V_N–OH complex near the Si3N4/Si(001) interface, depth in Si = 0.1 Å, relative to interface 1 by HSE (remark: one site in one model; the passivant doesn't stay bonded at the defect; this method missed its lab check) => isotropic Si-29 hyperfine coupling constant of the atom with the largest spin density, charge state +1 -238.4 MHz